Simulation summary

| Crystal | Symmetry | Theory | Compression modulus [GPa] |
|---|---|---|---|
| GaIn6N2As5 | R3m | PET-OMat-S (machine-learned potential) | 57 |